Simulation summary

reaction Sc(cyclo[C(CH2)CHCHCHCH])* → Sc* + cyclo[C(CH2)CHCHCHCH]* on Al/Sc-terminated Al3Sc(111) precovered with 12.1 N per nm², simulation cell of 1.16 nm² in the surface plane
functional: RPBE//rev-vdW-DF2
remark: the surface itself rearranges; the layer rearranges into a higher form than its reference, and a lower one may exist; the layer rearranges into a lower form than its reference; the layer has a lower arrangement that the search missed; counts from the reactant's rearranged layer; the top may be too high, as its layer is in a higher form than the reactant's; may include a further rebuilding of the surface
reverse activation barrier from the separately adsorbed products: 2.81 eV

wurtzite GaN(0001) sandwiched between short-circuited B-terminated ZrB<sub>2</sub>(0001) electrodes, t<sub>FE</sub> = 8 cation layers, ZrB<sub>2</sub> (AlB<sub>2</sub> type) strained to match the FE, single domain, abrupt metal/FE interfaces
functional: r²SCAN+rVV10
remark: this method missed its lab check; sensitive to the k-mesh; a band edge is near the Fermi level in r2SCAN+rVV10, so carriers may spill into the film; includes any change in the interface's bonding
change in the electron barrier on polarization switching (pointing away from the electrode minus toward it): -1.33 eV
change in the electron barrier on polarization switching (pointing away from the electrode minus toward it, scaled to a thick film): -1.26 eV
effective screening length: -0.042 Å

gas-phase ligand exchange between TiF<sub>4</sub> and SiH<sub>2</sub>Cl<sub>2</sub> to form TiHF<sub>3</sub> and SiHCl<sub>2</sub>F
functional: r²SCAN-D4//ωB97X-D3(BJ)
remark: not checked against measurements
reaction enthalpy at 298 K: 64.1 kJ/mol

adsorption system of CO on hydroxylated HfO<sub>2</sub>(001) (monoclinic phase), 7.6 bridging OH nm^-2, intact molecule, surface coverage 0.95 nm^-2
functional: r²SCAN+rVV10
remark: not checked against measurements
adsorption energy (negative if bound): -0.46 eV

neutral Ge–Si bond hydrolysis in Ge(SiH<sub>3</sub>)<sub>2</sub>F–SiH<sub>3</sub> (SiGe cluster model) in water, 3 additional explicit water molecules, pure water, associative mechanism
functional: ωB97M-V/SMD//B3LYP-D4
remark: this method missed its lab check; a structure keeps a stray imaginary mode
Gibbs energy of the intermediate relative to the separated reactants (adduct, 25 °C): 12.8 kJ/mol

Zn at the Cu(111)/Ru(0001) coincidence interface, interface of 13:12 surface cells, lattices rotated 16.1° relative to each other, Ru strain components -2.7% and -2.7%, one Cu atom per 0.72 nm² replaced by the solute at 3.2 Å from the interface
functional: DFT-r2SCAN
remark: not checked against measurements; an idealized interface, with no sites tried inside the Ru
segregation energy from a substitutional site in bulk Cu (negative if bound): -0.02 eV

gas-phase dissociative electron attachment e⁻ + InMe2(iBu) → InMe(iBu)⁻ + CH3
functional: r²SCAN-D4//ωB97X-D3(BJ)
remark: not checked against measurements
thermochemical threshold energy at 0 K: 1.17 eV

Ir (Fm-3m), Cd substituting for Ir at the (111) coherent twin boundary
functional: DFT-r2SCAN
remark: not checked against measurements
segregation energy (on the site nearest the fault plane, negative if bound): -0.169 eV

polar orthorhombic (Pca21) ZrO<sub>2</sub> with Sr on 6.25% of the cation sites and compensating vacancies on 3.12% of the O sites, (001) film, 0% epitaxial strain, one Zr<sub>30</sub>Sr<sub>2</sub>O<sub>62</sub> SQS supercell
functional: DFT-r2SCAN
remark: not checked against measurements
lattice constant a: 5.310 Å
lattice constant b: 5.079 Å
lattice constant c: 5.149 Å

HfZrO4 (Pc), Al on Zr's site, polar orthorhombic phase, Hf and Zr in alternate (001) planes, charge 0, spin 1/2, about C1 symmetry, nucleus: O with 1 Al at 1.99 Å, 1 Zr at 2.04 Å and 1 Hf at 2.15 Å, 2.45 Å from the atom with the most spin
functional: DD-PBE0 on HSE06 geometries
remark: a lower, rearranged state exists
isotropic ¹⁷O hyperfine coupling a: -20.9 MHz
axial ¹⁷O hyperfine coupling b (A∥ = a + 2b): -19.9 MHz
quadrupole coupling eQVzz/h of ¹⁷O: -1.49 MHz
net spin on the atom (in its Voronoi cell): 0.117 electrons

TiN (Fm-3m), Co on N's site
functional: optB86b-vdW on r²SCAN geometries
remark: not checked against measurements
solution energy (against bulk Co and N2): 5.70 eV

zinc-blende ZnS(110), with one H2S for each top Zn, a third of them split into SH and H, Cl atom (in Cl3Hf; bonded to Hf; one of 3 alike) of the adsorbed product of the step S-H* + HfCl4 → S-HfCl3* + HCl, surface coverage 0.82 nm⁻²
functional: r²SCAN on r²SCAN+rVV10 geometries
remark: the surface is metastable, as it has a lower form; the product may have lower forms
Bader charge of Cl (ground state): -0.61 e
Bader charge of Cl (with the core hole, counting its charge): 0.07 e
adsorbate's gain of Bader electrons with the core hole (which overstates the charge transfer): 0.24